Calculated properties

C16Cl8N2 in P-1 by DFT-LDA -> hole mass (harmonic mean over directions) 5.451 m_e
α-SnSe in Pnma, +2.25% shear strain between [100] and [001] by rev-vdW-DF2 -> hole mass (harmonic mean over directions) 0.263 m_e, energy relative to the unstrained cell 0.614 meV/atom, shear stress 0.319 GPa [measured: unstrained SnSe (orthorhombic, Pnma): hole mass = 0.15 m_e (density-of-states)]